First-principles data

## 2×1-reconstructed, hydrogen-passivated silicon (001) surface under −1.5% epitaxial strain, neutral In atom on Si's site, calculated in a cell of 2.29 square nanometers
r²SCAN+rVV10 results
mean length of the In atom's bonds to the host (in the sixth atomic layer): 2.52 Å
mean length of the In atom's bonds to the host (in the ninth atomic layer): 2.52 Å
mean length of the In atom's bonds to the host (in the top atomic layer, without that site's H): 2.54 Å